a pristine free-standing h-BN monolayer with one P atom on its surface (at its landing spot on the sheet) was studied in rev-vdW-DF2 on r²SCAN+rVV10 geometries, where its M_tot (spin) equals 3 μB.
The reaction Mo(NtBu)2(NMe2)2 → Mo(NtBu)2(NMe2)* + NMe2* (Mo(NtBu)2(NMe2)2 = bis(tert-butylimido)bis(dimethylamido)molybdenum) at a full inhibitor layer of ethanol (bound by EtOH → C2H5O* + ½ H2; 6.7 per nm²) on bare W(110) (1.48 nm² cell) was studied in optB88-vdW//r²SCAN+rVV10 (remark: not checked against measurements; a product has no bond to the surface, and might desorb; the inhibitors move aside, over an unknown barrier), where its energy of the adsorbed products relative to the separated reactants equals 1.26 eV.
Within r²SCAN+rVV10//rev-vdW-DF2, NbO (Pm-3m, cubic) (remark: not checked against measurements; has imaginary modes) is found to have a harmonic-phonon reaction enthalpy for formation from solid Nb and O2 gas (298 K, 1 bar) of -2.260 eV per atom.
planar-constrained hexagonal h-AlN with 27.1% of the cations replaced by Sc (epitaxially strained to the (0001) plane of the wurtzite phase at -1% biaxial strain, single Al35Sc13N48 SQS) was studied in r²SCAN+rVV10 (remark: not checked against measurements), where its lattice constant a equals 3.196 Å and its lattice parameter c equals 4.518 Å.
Within harmonic transition-state theory on RPBE//rev-vdW-DF2, the reaction Co(iPr-dad)* → Co(CH3CH(CH3)NCHCHNC(CH3)CH3)* + H* on Al/Co-terminated CoAl(110) (iPr-dad: 1,4-diisopropyl-1,4-diazabutadiene) is found to have a log10 of the rate constant of the forward reaction in s⁻¹ at 200 °C of 11.6, a log10 of the rate constant of the forward reaction in s⁻¹ at 300 °C of 11.8, a log10 of the rate constant of the forward reaction in s⁻¹ at 400 °C of 12.0 and a log10(k_rev/s⁻¹) at 300 °C, per site at unit coverages of 6.5.
an isolated slab with 2 metal-atom layers built from bulk P42/nmc HfO2 in the (001) orientation (indices w.r.t. 3.6×3.6×5.2 Å cell, O swapped for 2 F on both sides, 2× per side per 25 Å²) was studied in one-shot HSE06 on r²SCAN+rVV10 orbitals and geometries (remark: not checked against measurements; the film left that phase as it relaxed, and what it became depends on the search), where its excess energy normalised to surface area, averaged over both sides, taking the crystal and free HF and H2O at 0 K as zero equals -1.386 J m⁻² and its energy with respect to the bulk monoclinic (P21/c) phase and isolated HF and H2O molecules at 0 K equals -944.0 meV per cation.
Within ωB97M-V//ωB97X-D3(BJ), dissociative electron capture by gaseous Ge(O)H2 to give Ge(O)H⁻ and atomic hydrogen (remark: not checked against measurements) is found to have a 0 K thermochemical limit for the reaction of 0.68 eV.
Within HSE06 on r²SCAN geometries, a Zn atom (bonded to 3 O and 1 H; to 4 O without the defect; 2.00 Å from the defect) at an O vacancy holding one H (charge -1; as H on metal; the missing O was bonded to 2 Ga and 1 Zn; nearest metals Ga at 1.8 Å, Zn at 2.0 Å, Ga at 2.8 Å, Zn at 3.1 Å and Zn at 3.6 Å) in InGaZnO4 (amorphous, low density, 5.24 g/cm³) (remark: such values missed their lab check; a learned potential made the glass; it may ionize in a larger cell; metals trap two of the electrons, and in HSE06 such forms are almost never as stable as charge +1) is found to have a ⁶⁷Zn quadrupolar coupling constant C_Q of 42.4 MHz.
the gas-phase ligand exchange MoCl4 + Al(CH3)3 → Mo(CH3)Cl3 + Al(CH3)2Cl was studied in r²SCAN-D4//ωB97X-D3(BJ) (remark: not checked against measurements), where its heat of reaction ΔH at 298 K equals -59.6 kJ mol⁻¹.
Within transition-state theory on r²SCAN+rVV10, (cyclopentadienyl)tris(dimethylamido)hafnium adsorbed on a full inhibitor layer of trimethoxy(phenyl)silane (bound by SiPh(OMe)3 + H* → SiC8H11O2* + CH4O; 2.1 per nm²), less one molecule per cell, on amorphous SiO2 with 4.1×10¹⁴ OH/cm² (1.45 nm² surface unit cell, gas-phase pressure of 10 Pa) (remark: not checked against measurements; one patch of a glass that a learned potential made; the reference layer relaxed to a lower form; the slab has a lower form; with estimated vibrations) is found to have a log10 of the equilibrium fractional coverage by the intact molecule at 250 °C, ignoring reactions of -5.7.
Interstitial H in α-Al2O3 (N↑ − N↓ equivalent to 1 μB at q = 0 and 0 μB at q = -1) was studied in DFT (r2SCAN) (remark: one charge is never the lowest (negative U); such energies were too low in their lab check), where its vertical emission energy for recombination of a conduction band electron with the defect in charge state 0 equals 0.62 eV, its vertical photoionisation energy for electron release from charge state -1 equals 5.36 eV, its vertical emission energy for radiative capture of a hole by the defect in charge state -1 equals 1.79 eV and its vertical photoionisation energy for hole release from charge state 0 equals 6.53 eV.
Within HSE06-D3(BJ)//r²SCAN+rVV10 with a ωB97M-V cluster correction, the reaction BH3(g) → BH2* + H* (dissociative adsorption) at the two atoms of one dimer (bare Ge and bare Ge) on otherwise H-covered Ge(001)-2×1 (2.56 nm² cell) (remark: not checked against measurements; other bonds change too) is found to have a reaction energy with the separated reactants as the zero of energy, to the product of -1.63 eV.
Cd3In (Pm-3m, cubic) (single-crystalline, (001) top surface, I ∥ [100], specularity parameter p = 0 at all surfaces) was studied in PBEsol + a Boltzmann size-effect model (remark: not checked against measurements; its bulk resistivity comes from a calculation that missed its lab check; the lattice has imaginary phonons at 295 K in one or more functionals), where its square-wire resistivity at 295 K and 5 nm linewidth equals 25.4 μΩ-cm, its square-wire resistivity at 295 K and 10 nm linewidth equals 16.4 μΩ-cm and its square-wire resistivity at 295 K and 20 nm linewidth equals 11.9 μΩ-cm.
Within HSE06 + Boltzmann transport with a constant mean free path, Lu6Ni2Ga (Immm) (r2SCAN structure, axes a < b < c) (remark: the same calculation in r2SCAN missed its lab check) is found to have a 1/(e·abs(mean RH)) at 295 K of 1.45 ×10²² cm⁻³ and a Hall mobility μH at 295 K per nanometer of mean free path of 1.22 cm²/(V s).
the gas-phase reaction Si(tBu)Cl3 → SiHCl3 + Me2C=CH2 was studied in PBE0-D3(BJ) (remark: not checked against measurements), where its single-step enthalpy barrier at 298 K equals 325.9 kJ mol⁻¹ and its molar entropy of activation for one step at 298 K and 1 bar equals 2 J/(mol K).
Within DFT (r2SCAN), an O atom (bonded to 3 Ga; to 4 Ga without the defect; 2.76 Å from the defect) at interstitial H (charge -1; as H on metal; nearest metals Ga at 1.6 Å, Ga at 1.9 Å, Ga at 2.8 Å, Ga at 2.9 Å and Ga at 2.9 Å) in amorphous Ga2O3 (remark: such values missed their lab check; a learned potential made the glass; usually not the lowest form at this charge) is found to have an oxygen-17 quadrupolar coupling C_Q of 2.02 MHz and a η (EFG) of 0.88.
A N atom occupying an O lattice site in rock salt MgO (minimum-energy configuration at every charge state) was studied in DFT (r2SCAN) (remark: the supercell may bias an open shell's anisotropy; not checked against measurements), where its formation energy shift per percent of tensile biaxial (001) strain, q = +1, at EF = EV equals -61 meV/%, its strain sensitivity of the defect formation energy under [110] uniaxial tensile stress, signed minimum over orientations (q = +1, Fermi level at VBM) equals -54 meV/% and its formation energy change per unit tensile strain under [110] uniaxial stress, highest value over orientations, q = +1, EF at the valence band maximum equals -4 meV/%.
Within rev-vdW-DF2//r²SCAN+rVV10, the reaction C (second layer) + Si (top layer) → C (top layer) + Si (second layer) (direct exchange between the top two layers; the two bonded atoms swap places directly, with no adatom or vacancy to help) on Cl-terminated Si(001)-(2×1) under −1.5% in-plane strain (2.29 nm² simulation cell) (remark: not checked against measurements) is found to have a net energy change on reaction, ΔE of 1.33 eV.
Within r²SCAN+rVV10//rev-vdW-DF2, RuO4 adsorbed on Al-terminated RuAl(100) precovered with 22.3 Ru per nm² (periodic surface cell of 1.07 square nanometres) (remark: the same calculation in rev-vdW-DF2 missed its lab check on clean surfaces; the program warned about an electronic state; it may split as it lands; the surface itself rearranges; the layer is metastable) is found to have a shift in adsorption energy vs. the clean surface (positive if weaker) of -0.77 eV.
GaEt3 adsorbed on fluorinated wurtzite ZnO(10-10), with 11.9 F per nm² (coverage 0.75 per nm², reacted: split into GaC4H10 (on F and O) and C2H5 (on Zn), 1 Ga-C bond opened) was studied in rev-vdW-DF2//r²SCAN+rVV10 (remark: not checked against measurements; the surface is metastable, as it has a lower form; other products may be lower), where its reactive adsorption energy relative to the gas-phase molecule (negative = exothermic) equals -1.65 eV.
the gas-phase dissociation Ti(OEt)4⁺ → Ti(OEt)3⁺ + OEt was studied in ωB97M-V//ωB97X-D3(BJ) (remark: not checked against measurements; a structure keeps a stray imaginary mode), where its dissociation energy D_0 equals 1.85 eV.
gas-phase SnClI3 fragmenting into SnI3 and atomic chlorine was studied in CCSD(T)//ωB97X-D3(BJ) (remark: not checked against measurements), where its bond dissociation energy (BDE) at 0 K equals 3.40 eV.
HF adsorbate on a clean GaP(110) substrate (molecular adsorption, coverage 0.80 nm⁻²) was studied in ωB97M-V//r²SCAN+rVV10 (remark: the same calculation in r2SCAN+rVV10 missed its lab check), where its E_ads (negative for stable adsorption) equals -0.59 eV.
Within DFT (r2SCAN), Ta diffusion along the Σ9 (221)[1-10] symmetric tilt grain boundary in fcc Cu (remark: this method missed its lab check) is found to have an activation energy for diffusion along [1-10] (including any defect formation energy) of 1.21 eV and an activation energy for diffusion along [11-4] (including any defect formation energy) of 1.43 eV.